First-principles data

ZrF<sub>4</sub> (β polymorph), (100) surface, ligand transfer F* + TiCl4 → Cl* + TiFCl3, which hands Cl to a top Zr atom (originally bonded to 6 F; already with 2 Cl in place of as many F), cell area 1.54 nm² / ωB97M-V//r2SCAN+rVV10 (remark: r2SCAN+rVV10 missed its lab check on barriers; a higher saddle may lie on the way; other bonds change too; the barrier may be largely the molecule's release from another site; the saddle may be that of another motion) / activation barrier (from the adsorbed state) 0.30 eV / transition-state energy (relative to the separated reactants) -0.54 eV / reverse barrier (from an intermediate) 0.39 eV / overall barrier (largest rise from any state to a later one, desorption included) 1.15 eV
GeF<sub>3</sub>-NHGe(OH)<sub>3</sub> + H<sub>3</sub>PO<sub>4</sub> reaction in water (Ge–N cleavage, cluster model of an oxidized Ge nitride surface), microsolvated by 3 extra waters, 1 mol/L etchant, associative route / ωB97M-V/SMD//B3LYP-D4 (remark: this method missed its lab check) / Gibbs energy of the reactant complex relative to the separated reactants (25 °C) 20.2 kJ/mol / Gibbs energy of the first intermediate relative to the separated reactants (adduct, 25 °C) -33.4 kJ/mol / Gibbs energy of the second transition state relative to the separated reactants (H transfer, 25 °C) -6.4 kJ/mol / Gibbs energy of the second intermediate relative to the separated reactants (adduct, 25 °C) -13.7 kJ/mol / Gibbs energy of the third intermediate relative to the separated reactants (adduct, 25 °C) -73.4 kJ/mol / Gibbs energy of the fourth transition state relative to the separated reactants (H transfer, 25 °C) -69.5 kJ/mol
corundum (Al<sub>2</sub>O<sub>3</sub>), C substituting for O paired with Ge substituting for Al, charge +1, C1 symmetry, local vibrational mode: the only one / HSE06 at r2SCAN's lattice (remark: its lab check passed, but had no case like this; may lie within the host's longitudinal optical band) / harmonic wavenumber 921 cm-1
reaction W((CH3)3CN)2(N(CH3)2)2* → W((CH3)3CN)2(N(CH3)2)* + N(CH3)2* on Si-terminated tetragonal WSi2(112) / harmonic transition-state theory on rev-vdW-DF2 (remark: this method missed its lab check on barriers; the saddle has no imaginary mode on a rigid slab; the surface itself rearranges; the barrier may be too low, as DFT didn't follow the whole path) / log10 of the forward rate constant in s⁻¹ (200 °C) 9.9 / log10 of the forward rate constant in s⁻¹ (300 °C) 10.5 / log10 of the forward rate constant in s⁻¹ (400 °C) 10.9 / log10 of the backward rate constant in s⁻¹ (300 °C, per site at unit coverages) -1.2
InMe3 adsorbed on Cu(100), with half a layer of Cl in fourfold hollows (c(2×2)), not dissociated, surface concentration 0.99E14 cm-2 / r2SCAN+rVV10 / deformation energy of the surface 0.00 eV / deformation energy of the adsorbate 0.01 eV / interaction energy of the deformed adsorbate and surface -0.54 eV / nonlocal dispersion term of the adsorption energy -0.34 eV
amorphous indium-gallium oxide (1:2 In:Ga), O atom (bonded to 1 In and 2 Ga; to 2 In and 2 Ga without the defect; 2.13 Å from the defect) at an O vacancy holding one H (charge +1; as H on metal; the missing O was bonded to 1 In and 2 Ga; nearest metals Ga at 1.9 Å, In at 2.2 Å, Ga at 2.3 Å, Ga at 3.1 Å and Ga at 3.7 Å) / r2SCAN (remark: such values missed their lab check; a learned potential made the glass) / quadrupole coupling C_Q of ¹⁷O 6.46 MHz / field-gradient asymmetry η 0.36
a-InGaZnO (In:Ga:Zn = 1:1:2), Zn atom (bonded to 4 O; 3.07 Å from the defect) at an O vacancy (charge 0; the missing O was bonded to 2 Ga and 1 Zn; nearest metals Zn at 1.5 Å, Ga at 1.8 Å, Ga at 2.1 Å, Zn at 3.1 Å and Zn at 3.3 Å) / HSE06 on r2SCAN geometries (remark: such values missed their lab check; a learned potential made the glass; includes a lasting rearrangement of the glass) / quadrupole coupling C_Q of ⁶⁷Zn -17.9 MHz
I* on Rh(111) with 7.0 pre-adsorbed Cl* per nm², A = 1.01 nm² / rev-vdW-DF2 / net Bader charge on the adsorbate 0.14 e / work function change on adsorption 0.19 eV / highest harmonic wavenumber of the adsorbate 138 cm-1
monoclinic HfO<sub>2</sub>, Te substituting for O, charge +1, spin 1/2, on the O site with 3 Hf at a mean 2.08 Å, about C1 symmetry, nucleus: O with 3 Hf at 2.05 to 2.16 Å, 3.18 Å from the atom with the most spin / r2SCAN on HSE06 geometries (remark: this charge is never the stable one) / quadrupole coupling eQVzz/h of ¹⁷O -0.81 MHz / net spin on the atom (in its Voronoi cell) 0.033 electrons
ordered inverse spinel Zn<sub>2</sub>SnO<sub>4</sub> (P4<sub>1</sub>22, no. 91), As substituting for O, site 8d, CN = 3 Zn + 1 Sn, d<sub>avg</sub> = 2.04 Å, growth limit giving the lowest formation energy, Δμ(As) = 0 eV and Δμ(O) = -2.62 eV vs. the pure elements / r2SCAN with HSE06 band edges (remark: an unsure finite-size correction; not checked against measurements) / formation energy with Fermi level at valence band top (charge +6) -5.21 eV / formation energy with Fermi level at valence band top (charge +4) -3.96 eV / formation energy with Fermi level at valence band top (charge +3) -2.79 eV / formation energy with Fermi level in mid gap 2.12 eV
bare TiN(100), surface Ti atom (bonded to 5 N, and to N of the adsorbate; 0.1 Å below the adsorbate-free surface's top heavy atom) beside intact adsorbed SiH3(NMe2), coverage 0.86 per nm² / RPBE ΔSCF on r2SCAN+rVV10 geometries (remark: its lab check passed, but had no case like this; its calibration, in a metal, may not carry over) / core-level Ti 2p3/2 binding energy (from the Fermi level, calibrated to one measured line) 454.76 eV
P on Si's site near the interface of nitrided SiO2 on the polar faces of 4H-SiC, Si-face 4H-SiC(0001)/nitrided SiO<sub>2</sub> interface 1, 3.3 Å on the 4H-SiC side / HSE06 (remark: one site in one model; shallow levels aren't counted) / stable charge with the Fermi level at the VBM of 4H-SiC 1 e / stable charge with the Fermi level at the CBM of 4H-SiC -1 e
amorphous indium-gallium oxide (2:1 In:Ga), In atom (bonded to 5 O; 3.45 Å from the defect) at interstitial H (charge -1; as H on metal; nearest metals In at 1.8 Å, In at 2.0 Å, In at 2.1 Å, Ga at 3.2 Å and In at 3.5 Å) / r2SCAN (remark: not checked against measurements; a learned potential made the glass; usually not the lowest form at this charge; without the cell's charged background, about 0.2 eV higher per unit of positive charge; with the core hole its sign may differ) / initial-state In 1s binding-energy shift (relative to its element's mean in the defect-free film) 0.43 eV / initial-state In 1s binding-energy shift (relative to the same atom without the defect) 0.38 eV
an extra Na atom in amorphous HfO2, charge +1, mean over cells / r2SCAN (remark: not checked against measurements; a learned potential made the glass; a lower path may be missing) / barrier to migrate 10 Å from its lowest site 2.74 eV
SiHCl<sub>2</sub> adsorbed on Ru/Si-terminated CsCl-type RuSi(110) precovered with 12.3 O per nm², A = 0.97 nm² / rev-vdW-DF2 (remark: the surface itself rearranges; the layer rearranges into a lower form than its reference; the search may have missed a lower arrangement of the layer; may include a further rebuilding of the surface) / shortest bond from adsorbate Si to surface Ru 2.44 Å / Cl-Si bond length within the adsorbate 2.11 Å / Si-H bond length within the adsorbate 1.49 Å
W(110) (clean), band of the bend of CH bonded to two C and three W (mixed with the C-C stretch of CH bonded to two C and two W; bend of CH bonded to two C and W; the 2nd highest in wavenumber of 3 such; one mode per cell) at the reacting site after the step RuCp2 → Ru(C5H5)* + C5H5*, simulation cell of 1.1 nm² / PBEsol (remark: such values missed their lab check in r2SCAN+rVV10; the product may have lower forms) / harmonic wavenumber 913 cm-1
a-InGaZnO (In:Ga:Zn = 4:2:3), Ga atom (bonded to 4 O; 3.21 Å from the defect) at an O vacancy holding one H (charge -1; as H on metal; the missing O was bonded to 1 In, 1 Ga and 2 Zn; nearest metals Ga at 1.7 Å, Zn at 1.9 Å, Zn at 1.9 Å, In at 2.6 Å and Ga at 3.2 Å) / r2SCAN (remark: such values missed their lab check; a learned potential made the glass; metals trap two of the electrons, and in HSE06 such forms are almost never as stable as charge +1; the sign means little, as η is near 1) / quadrupole coupling C_Q of ⁷¹Ga 17.2 MHz / field-gradient asymmetry η 0.95
amorphous indium-zinc oxide (2:1 In:Zn), In atom (bonded to 6 O at 2.13 to 2.27 Å), defect-free quenched configuration #4 / HSE06 on r2SCAN geometries (remark: such values missed their lab check, which had only other elements; a learned potential made the glass) / quadrupole coupling C_Q of ¹¹⁵In 202 MHz
MgZnSe2 (P-4m2), P on Se's site, an ordered alloy / HSE06 / distance from the P atom to its nearest neighbour, Se (charge +3) 2.30 Å / displacement of the P atom from the lattice site (charge +3) 1.92 Å / distance from the P atom to its nearest neighbour, Se (charge +2) 2.27 Å / displacement of the P atom from the lattice site (charge +2) 1.20 Å / distance from the P atom to its nearest neighbour, Zn (charge +1) 2.37 Å / displacement of the P atom from the lattice site (charge +1) 0.69 Å
amorphous gallium-zinc oxide (5:1 Ga:Zn), O atom (of a hydroxyl; neighbours Ga at 1.90 Å (which has 4 O), Ga at 2.04 Å (5 O); H at 0.982 Å; 0.98 Å from the defect) at interstitial H (charge +1; as a hydroxyl; nearest metals Ga at 2.3 Å, Ga at 2.4 Å, Ga at 2.6 Å, Zn at 2.6 Å and Ga at 3.1 Å) / r2SCAN ΔSCF (remark: a learned potential made the glass; without the cell's charged background, about 0.2 eV higher per unit of positive charge) / core-level O 1s binding-energy shift (relative to its element's mean in the defect-free film) 1.57 eV
a 3-layer stack of α-In2Se3-type Ga2Se3 (fourfold side down) in AbBcA BaAcB AbBcA stacking, sites lettered from the bottom, anions in capitals / LDA (remark: not checked against measurements; rough, as the gap is nearly or fully closed) / spacing between the facing atomic planes of layers 1 and 2 (from the bottom) 3.046 Å / spacing between the facing atomic planes of layers 2 and 3 (from the bottom) 3.047 Å
bixbyite In2O3 (Ia-3), N on O's site next to a vacancy of In, charge +1, spin 1/2, on the In site with 6 O at a mean 2.19 Å, about C1 symmetry, nucleus: In with 5 O at 2.08 to 2.22 Å, 3.43 Å from the atom with the most spin / r2SCAN on HSE06 geometries (remark: this charge is never the stable one; the isotropic part lacks core polarization) / isotropic ¹¹⁵In hyperfine coupling a 20.7 MHz / axial ¹¹⁵In hyperfine coupling b (A∥ = a + 2b) 1.33 MHz
cluster of 5 Cu atoms on adsorbate-free Ge(100) in the p(2×2) buckled-dimer reconstruction, lowest-energy structure found, unreacted with the surface / PBEsol (remark: the same calculation in r2SCAN+rVV10 missed its lab check; an atom lies within the surface; may include a change of the surface itself; includes the cost of raising sunken adatoms to the surface; rests on an intact structure that is metastable against reacting with the surface) / binding energy per atom against isolated adatoms (positive if bound) -0.22 eV
elementary step HCOOH* → HCOO* + H* on (CH<sub>3</sub>)<sub>3</sub>CN-covered Mo(321) with 3.0 preadsorbed (CH<sub>3</sub>)<sub>3</sub>CN per nm², A = 1.67 nm² / RPBE//rev-vdW-DF2 (remark: not checked against measurements; the layer rearranges into a lower form than its reference; the layer rearranges into a higher form than its reference, and a lower one may exist; the layer has a lower arrangement that the search missed; the search may have missed a lower arrangement of the layer) / reaction energy (each species adsorbed separately) -1.83 eV